ordered In0.5Ga0.5Se (No. 164) by r²SCAN+D4 => computed electronic band gap 0.83 eV
SnGeS2Se2 (P2/m) by HSE03 (remark: doubtful: the step to a band edge, which was taken from another method's bands, may not hold here) => computed electronic band gap 0.55 eV
CsSrCl3 (Cmcm) by HSE => computed electronic band gap 6.57 eV
silicon (Si) by HSE06@PBE => computed electronic band gap 1.15 eV; vs measured: band gap = 1.12 eV (diamond structure)
RuCoGa2 (No. 123), (110)-oriented surface, 8.2 Å thick film by GGA-PBE => computed electronic band gap 0.00 eV
C54 titanium digermanide (No. 70), (001)-oriented surface, 8.8 Å thick film by DFT-LDA => computed electronic band gap 0.00 eV; vs measured: bulk TiGe2 (Fddd): band gap = 0 eV (metallic, no gap)
1T-hafnium disulphide (No. 164), two-dimensional crystal, 3 layers thick by HSE06@PBE => computed electronic band gap 2.01 eV; vs measured: bulk HfS2 (P-3m1): band gap = 1.96 eV
table salt (NaCl), (110)-oriented surface, 14.1 Å thick film by PBE0@PBE => computed electronic band gap 6.35 eV; vs measured: bulk NaCl (Fm-3m): band gap = 9.0 eV (approximate value)
marshite (cuprous iodide), (110)-oriented surface, 6.3 Å thick film by GGA-PBEsol => computed electronic band gap 0.85 eV; vs measured: bulk CuI (F-43m): band gap = 3.1 eV (approximate value)
Hg2ZnTe3 (No. 5) by PBE0@PBE (remark: doubtful: the k-points may have missed a band edge, or a crossing of bands) => computed electronic band gap 1.42 eV
PtSeTe (No. 156), (11-20)-oriented surface, 3.9 Å thick film by r²SCAN => computed electronic band gap 0.49 eV
ZrTi3S6O2 (Amm2) by r²SCAN0 => computed electronic band gap 1.71 eV
Ca4Te3Se (Pm-3m) by HSE06@PBE => computed electronic band gap 2.47 eV
Re3MoS5Se3 (Pm) by BLYP => computed electronic band gap 0.00 eV
SnZrO4, two-dimensional crystal by HSE => computed electronic band gap 4.32 eV
Pb5S4Se (Immm) by r²SCAN => computed electronic band gap 0.74 eV